1. BeAg₂GeO₄ (I-4): DFT (r2SCAN) single-crystal elastic constant C16 1.3 GPa
2. Ni₂SiP₄O₁₄ (C2/c): r²SCAN+U single-crystal elastic constant C44 44.3 GPa, single-crystal elastic constant C55 66.3 GPa, single-crystal elastic constant C66 60.4 GPa, single-crystal elastic constant C15 -25.1 GPa, single-crystal elastic constant C25 -11.3 GPa, single-crystal elastic constant C35 -8.2 GPa
3. Sr2CaIn2Bi4 (C2/m): r²SCAN+rVV10 single-crystal elastic constant C11 54.5 GPa, single-crystal elastic constant C12 25.3 GPa, single-crystal elastic constant C13 18.7 GPa, single-crystal elastic constant C22 49.7 GPa, single-crystal elastic constant C23 31.4 GPa, single-crystal elastic constant C33 26.5 GPa
4. Al₈Fe₄Sr (I4/mmm): DFT (r2SCAN) single-crystal elastic constant C11 238 GPa, single-crystal elastic constant C12 17.7 GPa, single-crystal elastic constant C13 29.5 GPa, single-crystal elastic constant C33 236 GPa, single-crystal elastic constant C44 60.6 GPa, single-crystal elastic constant C66 63.0 GPa
5. Sr2Cr3O8 (P-1): r²SCAN+U single-crystal elastic constant C44 27.1 GPa, single-crystal elastic constant C55 59.5 GPa, single-crystal elastic constant C66 59.6 GPa, single-crystal elastic constant C14 1.4 GPa, single-crystal elastic constant C15 7.5 GPa, single-crystal elastic constant C16 -10.3 GPa
6. Zn₂RhSc₃ (Cmmm): DFT (r2SCAN) single-crystal elastic constant C44 66.1 GPa, single-crystal elastic constant C55 69.8 GPa, single-crystal elastic constant C66 35.1 GPa
7. Bi6MgO8(SO4)2 (C2): DFT (r2SCAN) single-crystal elastic constant C46 -3.6 GPa
8. Co2(AsO4)(OH) (Pnnm): r²SCAN+U single-crystal elastic constant C44 35.5 GPa, single-crystal elastic constant C55 25.2 GPa, single-crystal elastic constant C66 53.5 GPa
9. CaCo5P3 (Cmcm): DFT (r2SCAN) single-crystal elastic constant C44 65.2 GPa, single-crystal elastic constant C55 111 GPa, single-crystal elastic constant C66 113 GPa
10. V6Cr2Ga (C2/m): DFT (r2SCAN) single-crystal elastic constant C46 6.2 GPa
11. Y3GaO6 (Cmc21): DFT (r2SCAN) single-crystal elastic constant C11 267 GPa, single-crystal elastic constant C12 80.1 GPa, single-crystal elastic constant C13 92.4 GPa, single-crystal elastic constant C22 251 GPa, single-crystal elastic constant C23 91.8 GPa, single-crystal elastic constant C33 314 GPa
12. Ba2TeSe5 (Cm): r²SCAN+rVV10 single-crystal elastic constant C11 51.6 GPa, single-crystal elastic constant C12 22.8 GPa, single-crystal elastic constant C13 22.5 GPa, single-crystal elastic constant C22 74.7 GPa, single-crystal elastic constant C23 21.4 GPa, single-crystal elastic constant C33 48.4 GPa
13. Y₃ONSe₂ (C2/m): DFT (r2SCAN) single-crystal elastic constant C44 55.1 GPa, single-crystal elastic constant C55 29.8 GPa, single-crystal elastic constant C66 53.4 GPa, single-crystal elastic constant C15 10.5 GPa, single-crystal elastic constant C25 6.3 GPa, single-crystal elastic constant C35 21.1 GPa
14. InBa₃P₃ (Cmce): r²SCAN+rVV10 single-crystal elastic constant C44 20.6 GPa, single-crystal elastic constant C55 14.5 GPa, single-crystal elastic constant C66 14.2 GPa
15. Rh₄Ni₄Co (I4/mmm): DFT (r2SCAN) single-crystal elastic constant C11 411 GPa, single-crystal elastic constant C12 92.0 GPa, single-crystal elastic constant C13 170 GPa, single-crystal elastic constant C33 321 GPa, single-crystal elastic constant C44 147 GPa, single-crystal elastic constant C66 47.8 GPa
16. TiCoPt (Cmcm): DFT (r2SCAN) single-crystal elastic constant C11 265 GPa, single-crystal elastic constant C12 166 GPa, single-crystal elastic constant C13 148 GPa, single-crystal elastic constant C22 262 GPa, single-crystal elastic constant C23 151 GPa, single-crystal elastic constant C33 258 GPa